Computed values

r2SCAN predicts that an argon interstitial (Ar_i) in Al (Fm-3m) (ground-state configuration, Ar kicks out Al and occupies its site, 15 Al neighbours, host Al off lattice sites) has a shortest Ar-Al distance of 2.99 Å and a distance of Ar from the nearest ideal Al site (a vacated one) of 0.09 Å.